Simulation summary

[r²SCAN+rVV10] InSiTe(0001) surface (R-3m), top layer Te, then In: outer atoms move out from slab middle (Te) = 0.00 Å